Within r2SCAN, CsRbSeF6 (P3m1) is found to have a cell volume per atom of 17.8 Å3/atom.